Crystal; Space group; Case; Theory; Remark; Result
Na2SrMgBi2; P-4m2; -; DFT-PBEsol; -; lowest ω_opt(Γ) (< 0 if imaginary) 30.02 cm-1
Al5N4As; I-4m2; -; HSE12s; -; density of states within about 0.2 eV of the Fermi energy 0.089 states/eV per atom
ordered CdS0.6Se0.4; I-4m2; [001] axis strained uniaxially by -1%; DFT-PBEsol; -; calculated smallest valence-to-conduction band gap at the same k-point 0.739 eV
TiMoSi3C5; P3m1; -; vdW-DF3-opt2; -; calculated E_gap 0.00 eV
ScAgZnAl; F-43m; -; MACE-MPA-0 (machine-learned potential); -; "Voigt–Reuss–Hill shear modulus 28.10 GPa; isotropic Young's modulus in the Voigt–Reuss–Hill (VRH) scheme 75.88 GPa; elastic tensor component C11 99.87 GPa; elastic tensor component C12 76.75 GPa; elastic tensor component C44 50.17 GPa; Poisson's ratio ν_H in the Hill approximation 0.350"
Ca2CuAl7; P4mm; -; DFT-PBEsol; -; E_f -0.25 eV/atom
La3Zn2Al; P4/mmm; -; WC; -; density of states within about 0.4 eV of the Fermi energy 0.920 states/eV per atom
VCoSi; P-62m; -; DFT-PBEsol; -; calculated E_gap 0.00 eV
V4As2CN; P-3m1; -; DFT-PBEsol; -; "elastic tensor component C33 348.8 GPa; elastic tensor component C44 154.8 GPa; Poisson's ratio ν_H in the Hill approximation 0.278; speed of sound (longitudinal, polycrystalline) 7.390 km s⁻¹; transverse elastic wave velocity in the polycrystal 4.098 km s⁻¹; Debye temperature Θ_D from the average sound velocity 603.0 K"
MgBaSi; P4/nmm; -; DFT-PBEsol; -; lowest ω_opt(Γ) (< 0 if imaginary) -80.78 cm-1
Y2BiSbS6; Pm; -; DFT (LDA); doubtful: it includes the strain energy of another functional's geometry; E_f -1.29 eV/atom
CsRb2NbSe3Te; Cm; -; DFT-PBEsol; -; E_f -1.01 eV/atom